short-circuited IrAl(110)/ZrO2(001)/IrAl(110) capacitor with a ferroelectric Pca2_1 film, 8 cation layers, mismatch taken up by straining the CsCl-type IrAl, abrupt interfaces, no domain walls, P = 0 taken at cubic fluorite by r2SCAN+rVV10 (remark: not checked against measurements; sensitive to the k-mesh) => electric displacement field at the center of the film 58.3 μC cm⁻²
metal-ferroelectric-metal stack of (001)-oriented P4mm BaTiO3 and Au(001) electrodes at zero bias, monodomain ferroelectric of 16 cation planes, TiO2 facing the bottom electrode and BaO the top, fcc Au epitaxially strained to it, atomically sharp interfaces, up-polarized after the down state reversed spontaneously by r2SCAN+rVV10 (remark: not checked against measurements; sensitive to the k-mesh; a band edge is near the Fermi level in r2SCAN+rVV10, so carriers may spill into the film) => electric displacement field at the center of the film 35.5 μC cm⁻²
metal-ferroelectric-metal stack of (001)-oriented P4mm BaTiO3 and V(001) electrodes at zero bias, 17 cation planes thick, ending in BaO, bcc V strained to fit the film, abrupt single-domain model, polarity named as it started by r2SCAN+rVV10 (remark: not checked against measurements; the electrode is strained by up to 5.9%; the film lost most of its polarization as it relaxed; carriers spilled into the film in r2SCAN+rVV10, so barriers and fields reflect a pinned band edge, not the interface; rough, as the potential in the film isn't linear) => electric displacement field at the center of the film 5.6 μC cm⁻²
a shorted capacitor of wurtzite ZnO (0001) between N-ended TaN(111) electrodes, 8 cation planes thick, rock-salt TaN strained to fit the film, abrupt single-domain model by r2SCAN+rVV10 (remark: not checked against measurements; an electrode reconstructed; sensitive to the k-mesh; carriers spilled into the film in r2SCAN+rVV10, so barriers and fields reflect a pinned band edge, not the interface) => electric displacement field at the center of the film 88.5 μC cm⁻²
a shorted capacitor of tetragonal (P4mm) BaTiO3 (001) between RuO2-ended SrRuO3(001) electrodes, 17 cation planes thick, ending in BaO, cubic perovskite SrRuO3 strained to fit the film, abrupt single-domain model, with Ca in place of all the outermost cations at its top interface, polarized away from the top interface by r2SCAN+rVV10 (remark: not checked against measurements; sensitive to spin; a band edge is near the Fermi level in r2SCAN+rVV10, so carriers may spill into the film) => electric displacement field at the center of the film 21.0 μC cm⁻²
(001)-oriented SrRuO3/P4mm-PbTiO3/SrRuO3 heterostructure with SrO-terminated electrodes under short-circuit boundary conditions, 17 cation planes thick, ending in TiO2, cubic perovskite SrRuO3 strained to fit the film, abrupt single-domain model, with Zr in place of all the outermost cations at its top interface, polarized away from the top interface by r2SCAN+rVV10 (remark: not checked against measurements; sensitive to spin; carriers spilled into the film in r2SCAN+rVV10, so barriers and fields reflect a pinned band edge, not the interface) => electric displacement field at the center of the film 65.4 μC cm⁻²
a shorted capacitor of polar (Pca21) Hf0.5Zr0.5O2 (001) between Ti-ended TiN(111) electrodes, 8 cation planes thick, ordered alloy, rock-salt TiN strained to fit the film, abrupt single-domain model, polarization counted from cubic fluorite, with 1/6 O added for each outermost cation at its top interface, polarized toward the top interface by r2SCAN+rVV10 (remark: not checked against measurements; sensitive to spin) => electric displacement field at the center of the film 53.0 μC cm⁻²
a shorted capacitor of polar (Pca21) ZrO2 (001) between CoAl(110) electrodes, 8 cation planes thick, CsCl-type CoAl strained to fit the film, abrupt single-domain model, polarization counted from cubic fluorite by r2SCAN+rVV10 (remark: not checked against measurements; the electrode is strained by up to 6.5%; sensitive to spin) => electric displacement field at the center of the film 67.5 μC cm⁻²
metal-ferroelectric-metal stack of (001)-oriented P4mm BaTiO3 and Pt(001) electrodes at zero bias, single-domain TiO2-terminated slab at -2% biaxial misfit strain, 17 cation layers thick, fcc Pt constrained to the slab's in-plane lattice, abrupt contacts by r2SCAN+rVV10 (remark: not checked against measurements; sensitive to the k-mesh; carriers spilled into the film in r2SCAN+rVV10, so barriers and fields reflect a pinned band edge, not the interface) => electric displacement field at the center of the film 38.3 μC cm⁻²
short-circuited SrVO3(001)/Hf0.5Zr0.5O2(001)/SrVO3(001) capacitor with a polar Pca2_1 film and VO2-terminated electrodes, 8 cation planes thick, ordered alloy, cubic perovskite SrVO3 strained to fit the film, abrupt single-domain model, polarization counted from cubic fluorite by r2SCAN+rVV10 (remark: not checked against measurements; the electrode is strained by up to 6.8%; an electrode reconstructed; sensitive to spin) => electric displacement field at the center of the film 57.0 μC cm⁻²
metal-ferroelectric-metal stack of (001)-oriented P4mm KNbO3 and Al(001) electrodes at zero bias, 16 cation planes thick, ending in NbO2 below and KO above, fcc Al strained to fit the film, abrupt single-domain model, polarized away from the top interface by r2SCAN+rVV10 (remark: not checked against measurements; an electrode reconstructed; sensitive to the k-mesh; carriers spilled into the film in r2SCAN+rVV10, so barriers and fields reflect a pinned band edge, not the interface) => electric displacement field at the center of the film 27.7 μC cm⁻²
shorted TiC/KNbO3/TiC ferroelectric capacitor (tetragonal P4mm film, all layers (001)-oriented), 17 cation planes thick, ending in NbO2, rock-salt TiC strained to fit the film, abrupt single-domain model by r2SCAN+rVV10 (remark: not checked against measurements; the electrode is strained by up to 8.1%; sensitive to the k-mesh; carriers spilled into the film in r2SCAN+rVV10, so barriers and fields reflect a pinned band edge, not the interface) => electric displacement field at the center of the film 29.9 μC cm⁻²
a shorted capacitor of tetragonal (P4mm) KNbO3 (001) between V(001) electrodes, 17 cation planes thick, ending in NbO2, bcc V strained to fit the film, abrupt single-domain model by r2SCAN+rVV10 (remark: not checked against measurements; the electrode is strained by up to 5.8%; sensitive to spin; carriers spilled into the film in r2SCAN+rVV10, so barriers and fields reflect a pinned band edge, not the interface) => electric displacement field at the center of the film 27.6 μC cm⁻²